Crystal & Symmetry & Case & Theory & Remark & Result \\
\hline
Ca$_2$In & Pnma, No. 62 & - & DFT-r2SCAN & - & bulk modulus B 30 GPa \\
NpO$_4$Sm & R$\bar{3}$m, No. 166 & - & DFT-r2SCAN & - & V/N 13.2 Å^3/atom \\
Cd5Se4S & P3m1 & (10-11) surface & r2SCAN+rVV10 & perhaps lowered by a distortion & surface energy per unit area 0.52 J/m² \\
CuFe$_3$Pd$_4$ & P4/mmm, No. 123 & - & DFT-r2SCAN & - & bulk modulus B 177 GPa \\
GaNi$_3$Sc$_3$ (0 0 1) & Cmcm, No. 63 & spin-unpolarized & DFT-r2SCAN & - & surface energy per unit area 1.65 J/m² \\
B$_6$Mn$_{23}$ & Fm$\bar{3}$m, No. 225 & - & DFT-r2SCAN & - & bulk modulus B 104 GPa \\
B19 AuCd & Pmma & - & DFT-r2SCAN & - & shear modulus G 18 GPa; modulus of elasticity in tension 51 GPa \\
AlO$_5$Ti$_2$ & Cmcm, No. 63 & - & spin-polarised G₀W₀@HSE06 & - & onset of empty d states above E$_C$ in HSE06-based G0W0 0.00 eV \\
O$_7$W$_2$Y$_2$ & C2/m, No. 12 & - & r2SCAN+U+rVV10 & - & bulk modulus B 198 GPa \\
CGaMn$_3$ & Pm$\bar{3}$m, No. 221 & - & PBEsol+DMFT at 600 K with a fixed double counting, paramagnetic & - & charge gap of the paramagnetic DMFT solution 0.0 eV; maximum DMFT instantaneous local moment √⟨m_z²⟩ 2.99 μ_B; maximum persistent local magnetic moment along one axis in the paramagnetic state (DMFT) 2.51 μ_B \\
CaP$_2$ & Pna2$_1$, No. 33 & - & AFQMC on cohesion (with the RPA's size correction) & - & E$_{coh}$ (AFQMC) 3.66 eV per atom; fraction of the cohesive energy due to electron correlation 49 % \\
As$_2$Ca$_2$Cd & Cm, No. 8 & - & G₀W₀@r2SCAN (with r2SCAN's spin-orbit coupling added) & - & computed spin-orbit-corrected G0W0 minimum direct gap 1.60 eV; computed minimum direct gap minus fundamental gap from G0W0 with spin-orbit coupling 0.00 eV \\